Simulation summary

[PBEsol] Ba2TiNbS6 (P-3m1), (10-10) surface, 17.5 Å film: nearest-neighbor distance averaged over all atoms = 2.568 Å, slab thickness between the outermost nuclei = 15.69 Å, minimum distance between any two atoms = 2.360 Å
[revPBE+D3(BJ)] CdP4 (010) (P21/c, no. 14), 10.2 Å film (remark: doubtful: it includes the strain energy of another functional's geometry): surface formation energy = 1.19 J/m²
[PBEsol] WSi2, (110) slab, about 9 Å thick, with Ta for the outermost W: computed bandgap = 0.00 eV
[PBE] Sr, (311) film, about 8 Å thick, with Pb for the outermost Sr: work function φ = 2.71 eV
[PBEsol] Sc3AlN4 (C2/m), neutral Sc-on-Al antisite, 32-atom cell, from the pure elements: formation energy = -1.82 eV
[WC] Ga2AlAsSb2 (010) (Imm2, no. 44), 8.5 Å film (remark: doubtful: it includes the strain energy of another functional's geometry): surface formation energy = 0.61 J/m²
[PBEsol] SnPt2SSe5 (Cm, no. 8), 2D form, 1 layer (remark: doubtful): ionization potential = 5.54 eV
[PBE+U] CuOsO3 (R-3c, no. 167): density of states within about 0.4 eV of the Fermi energy = 0.660 states/eV per atom